a-InGaZnO4 (cooling rate 270 K/ps), O atom (neighbours Ga at 1.82 Å (which has 4 O), Zn at 1.93 Å (4 O), In at 2.11 Å (4 O); 2.73 Å from the defect) at an O vacancy (charge +1; the missing O was bonded to 1 In and 3 Zn; nearest metals In at 1.8 Å, Zn at 2.2 Å, Zn at 2.4 Å, Zn at 2.5 Å and Ga at 3.5 Å) by HSE06 on r2SCAN geometries (remark: a learned potential made the glass; it may ionize in a larger cell; this form is never the stable one in HSE06) -> l = 0 component of the spin population in the atom's PAW augmentation sphere 0.010 electrons, p-projected spin density integrated over the atomic PAW sphere 0.051 electrons